First-principles data

According to r2SCAN+rVV10 + harmonic transition-state theory on rescaled rev-vdW-DF2 geometries and vibrations, diffusion of subsurface F toward the Si/Ti-terminated Ti5Si3(0001) surface (F coverage 10.4 nm⁻² (5 per cell), least strongly bound atom, lowest-energy site at depth 2.15–4.3 Å → lowest-energy subsurface site at depth ≤ 2.15 Å, others stay on the surface) (remark: not checked against measurements; the slab may have a lower magnetic state) has a log10 of the rate constant in s⁻¹ (200 °C) of 0.8, a log10 of the rate constant in s⁻¹ (300 °C) of 2.9 and a log10 of the rate constant in s⁻¹ (400 °C) of 4.3.
According to rev-vdW-DF2//r2SCAN+rVV10, the reaction HCl(g) → HCl(surface, split or whole) on GaN(0001), with NH2 on three in four of the top Ga atoms and NH3 on the rest, after adsorbing 5.7 HCl per nm² (1.05 nm² cell) (remark: not checked against measurements; a rebuilt layer, which a real surface needn't reach; the polar slab has an unscreened field) has a mean reaction energy (from zero up to this coverage) of -1.50 eV and a mean reaction energy (from 3.8 per nm² up to this coverage) of -1.67 eV.